Computed values

formula, case, functional, remark, shortest distance from the molecule's Ru to an inhibitor's H [Å], vertical distance of the precursor's Ru above the undisturbed layer's highest heavy atom [Å], net QTAIM (Bader) charge of the adsorbed species [e]
bare Cu(111), "RuO4 adsorbed on a full inhibitor layer of butyltrihydroxysilane (bound by Si(nBu)(OH)3 → SiC4H11O3* + ½ H2; 5.4 per nm²), less one molecule per cell,, 1.48 nm² cell", r2SCAN+rVV10, it binds more strongly between the inhibitors; the reference layer relaxed to a lower form, 3.10, 0.5, -0.40